First-principles data

| formula | system | functional | shortest Al–P distance around Al (×4) [Å] | Al–P bond-stretching stiffness for each of the 4 P atoms closest to Al [eV/Å²] | shortest Al–In distance around Al (×6) [Å] | Al–In bond-stretching stiffness for each of the 6 In atoms closest to Al [eV/Å²] |
|---|---|---|---|---|---|---|
| InP | Al interstitial defect, net charge: +2, unpaired electrons: 1 | r²SCAN | 2.45 | 2.9 | 3.16 | 2.0 |